Formula, Space group, Method, Remark, Calculated band gap Eg [eV]
PbNbF6, "C2/m, #12", HSE, -, 2.1
ScHf2Zr3N6, C2/m, r²SCAN, -, 0.0
Cs2PoCl6, "Fm-3m, #225", HSE, -, 4.0
Ca2HfVO6, "P21/c, #14", HSE, -, 2.5
AgAuTa2S4, "P-3m1, #164", HSE, -, 0.0
Y2MgZrO, "P4/mmm, #123", r²SCAN, -, 0.0
C4H10DyN3O12, "P-1, #2", HSE, 4f levels left out, 5.2
LaPuNI2Br, C2/m, HSE, -, 2.0
Ba6N3IBr2, "P-3m1, #164", HSE, -, 1.9
RbRuCl6, "Cccm, #66", HSE, -, 1.8
ScPd2Sb, "Pmmn, #59", r²SCAN, -, 0.0
V2CrMn3, "P4/mmm, #123", r²SCAN, -, 0.0